| crystal | symmetry | case | theory | result |
|---|---|---|---|---|
| lanthanum gold cobalt antimonide (La$_{2}$AuCoSb$_{4}$) | P-4m2, tetragonal | +0.75% (001) biaxial strain | DFT (LDA) | net spin moment 0.2 μB/atom |
| double perovskite AlSr$_{2}$SbO$_{6}$ | - | - | DFT-PBE | mean atomic volume 12 Å³/atom |